Simulation summary

DFT-r2SCAN gives LaEuAl4 [F-43m, cubic] (remark: the magnetic order is undecided) a largest atomic moment of 6.89 μB, a magnetisation of 0.65 T, a size of the spin polarisation at Fermi level of 30 % and a lead of parallel spins over the best other order of 3 meV per magnetic atom. DFT-r2SCAN gives Cs5GdO4 [Cmc2_1, orthorhombic] (remark: the magnetic order is undecided) a largest atomic moment of 6.80 μB, a magnetisation of 0.28 T and a lead of parallel spins over the best other order of 0.0 meV per magnetic atom.